Calculated properties

Formula & Symmetry & Theory & Result \\
\hline
Pt3As2 & C2/c & r2SCAN & occupation n_5d per Pt atom 8.8; occupied Pt 5d band center relative to the Fermi level -3.65 eV; occupation n_4s per As atom 1.7; occupied As 4s band center relative to the Fermi level -11.59 eV; occupation n_4p per As atom 3.3; occupied As 4p band center relative to the Fermi level -4.64 eV \\
Ag6ScLa5 & Immm & r2SCAN & CIELAB lightness L* 76; CIE a* -2; b* value 4; CIELAB chroma 5 \\
C16H22CdN4O8 & P-1 & r2SCAN+rVV10 & electron effective mass m* (in-plane) 1.7 m_0; electron DOS mass m_de 3.2 m_0; effective conduction band density of states (300 K) 1.5e+20 cm^-3; gap to the next-higher conduction band 1.30 eV; hole effective mass 3.1 m_0; hole effective mass parallel to the layers 3.2 m_0 \\
Ga2Ag2Ca & P4/nmm & r2SCAN & volume-normalized absorption cross section of a small nanosphere in water (400–700 nm) 32 μm²/μm³; volume-normalized absorption cross section of a small nanosphere in water (700–1350 nm) 3.2 μm²/μm³ \\
Al8Fe4Nd & I4/mmm & r2SCAN & ρλ along the worst axis 23.6 ×10⁻¹⁶ Ω m²; spin polarization of the current 22 % \\
Na6I5Br & C2/m & r2SCAN+rVV10 & enthalpy of formation -1.52 eV per atom \\
Sr3CrN4 & Pnma & r2SCAN & electron effective mass 1.70 m_0 \\
AlCu2Sc6 & Immm & r2SCAN & enthalpy of formation -0.23 eV per atom \\
GaNbTa2 & P4/mmm & r2SCAN & ⟨q_Bader⟩(Ta) 0.32 e; ⟨q_Bader⟩(Nb) 0.22 e; ⟨q_Bader⟩(Ga) -0.86 e \\
CaYAgTe3 & Pnma & r2SCAN+rVV10 & ⟨q_Bader⟩(Ag) -0.02 e; ⟨q_Bader⟩(Ca) 1.49 e; ⟨q_Bader⟩(Y) 1.85 e; ⟨q_Bader⟩(Te) -1.11 e \\
C13H15NO4 & P-1 & r2SCAN+rVV10 & occupation n_2p per N atom 3.5; occupied N 2p band centre relative to the VBM -3.33 eV \\
V5Tl3O14 & P31m & r2SCAN & B/G 2.04; speed of longitudinal sound waves 3.68 km s⁻¹; transverse elastic wave velocity v_t 2.00 km s⁻¹; Debye velocity 2.24 km s⁻¹; Debye temperature 268 K; κ_min 0.69 W/(m·K) \\
ScCo2RbBr8 & C2/m & r2SCAN+U+rVV10 & electron effective mass along [010] 7.5 m_0; conduction-band effective mass at 2° from the a axis 12 m_0 \\
NbIrMgO6 & P42nm & HSE06 & computed minimum direct band gap 1.57 eV \\
Ir2ZnSr6O12 & C2/m & r2SCAN & compression modulus 126 GPa \\
ordered Hg0.5Zn0.5S & P-4m2 & HSE06 & computed minimum direct band gap 1.54 eV; computed SOC-corrected band gap 1.53 eV; computed SOC-corrected minimum direct gap 1.53 eV \\